Calculated properties

With GGA-PBEsol, we obtain for a (010)-oriented surface of orthorhombic ordered TaAs0.5P0.5 (Imm2, No. 44) (5.1 Å film) a surface energy of 2.91 J/m2.
With r2SCAN meta-GGA, we obtain for the (010) surface of CrSb2 (Pnnm) (3.4 Å film) (remark: not the ground state; doubtful: it includes the strain energy of another functional's geometry) a surface energy of 0.68 J/m2.
Calculations on a (110)-oriented surface of body-centered tetragonal indium metal (14.6 Å film) with DFT-LDA yield a surface energy of 0.53 J/m2. Experiment gives In (I4/mmm) a mean surface energy of 0.674 J/m² (high temperature, near melting point).
With PET-MAD-S 1.6 (machine-learned potential), we obtain for a (11-20)-oriented surface of Zr2CSn MAX phase (5.1 Å film) a surface energy of 2.04 J/m2.